Ca2ScHfSb4 (P2/m) by r2SCAN+rVV10 -> V/N 27.9 Å³ per atom
NaMn2GaSe4 (Pmn21) by r2SCAN+rVV10 -> V/N 25.6 Å³ per atom
FeAg2GdO4 (P-3m1, No. 164) by r2SCAN+U -> V/N 14.9 Å³ per atom
CaPtCuGe2 (I-4m2) by r2SCAN -> V/N 18.1 Å³ per atom
Sn4BiSb3 (Pm-3m) by r2SCAN+rVV10 -> V/N 29.1 Å³ per atom
ZnAuRhLa2 (P21/m, No. 11) by r2SCAN -> V/N 24.0 Å³ per atom
PdNb3C (Cmcm, No. 63) by r2SCAN -> V/N 15.2 Å³ per atom
Pt2GdGe2 (P4/nmm, No. 129) by r2SCAN -> V/N 18.6 Å³ per atom
Pt2Rh2Ca3Ge4 (Immm, No. 71) by r2SCAN -> V/N 19.7 Å³ per atom
PtCoO4 (Fdd2, No. 43) by r2SCAN+U -> V/N 9.8 Å³ per atom
Ba6RhAs2Cl3 (C2/m) by r2SCAN+rVV10 -> V/N 34.7 Å³ per atom
Nb2CrFe (Fm-3m) by r2SCAN -> V/N 14.5 Å³ per atom